DFT results

Ac2 I2 Pb1 (P3̄m1, no. 164); rev-vdW-DF2; atomic volume 44 Å3/atom
30-nm-thick germanium film containing 2×10²⁰ phosphorus atoms/cm³ on a wafer with 1×10¹⁷ gallium atoms/cm³ after heat treatment at 580 °C for 10000 seconds; VASP (PBE); active doping level at the surface 3.91 10¹⁹ cm⁻³